{"compound": "Rh₂Y₂Si", "space_group": "C2/c", "system": "(111̄) face", "method": "r2SCAN", "remark": "on (11−1), next to Rh and Y", "dissociative chemisorption energy of CH₄ with fragments on neighbouring sites at the r²SCAN level [eV]": -0.36}
{"compound": "NbTiAs", "space_group": "Pnma", "system": "(210) face", "method": "r2SCAN", "remark": "on (210), next to Nb and Ti", "dissociative chemisorption energy of CH₄ with fragments on neighbouring sites at the r²SCAN level [eV]": -1.33}
{"compound": "ScWTc2", "space_group": "Fm-3m", "system": "(110) surface", "method": "r2SCAN", "remark": "on (110), C next to Sc, Tc and W, H to Sc and Tc", "dissociative chemisorption energy of CH₄ with fragments on neighbouring sites at the r²SCAN level [eV]": -1.07}
{"compound": "GaInCu₂S₄", "space_group": "I4̄2m", "system": "(001) face", "method": "r2SCAN", "remark": "on (001), C next to Cu, H to S", "dissociative chemisorption energy of CH₄ with fragments on neighbouring sites at the r²SCAN level [eV]": 2.03}
{"compound": "LaHgGa", "space_group": "P63mc", "system": "(10-12) surface", "method": "r2SCAN", "remark": "on the Ga side of (10−12), C next to Ga, H to Ga and La", "dissociative chemisorption energy of CH₄ with fragments on neighbouring sites at the r²SCAN level [eV]": -0.34}
{"compound": "Cu₁₁Y₃", "space_group": "Immm", "system": "(100) face", "method": "r2SCAN", "remark": "on (100), next to Cu and Y", "dissociative chemisorption energy of CH₄ with fragments on neighbouring sites at the r²SCAN level [eV]": -0.34}
{"compound": "Hf₂YN₃", "space_group": "C2/m", "system": "(101̄) face", "method": "r2SCAN", "remark": "on (10−1), C next to Hf, H to N", "dissociative chemisorption energy of CH₄ with fragments on neighbouring sites at the r²SCAN level [eV]": 0.52}
{"compound": "Ga₅Mn₂Hf", "space_group": "I4/mmm", "system": "(114) face", "method": "r2SCAN", "remark": "on (114), C next to Mn, H to Ga and Mn", "dissociative chemisorption energy of CH₄ with fragments on neighbouring sites at the r²SCAN level [eV]": 0.51}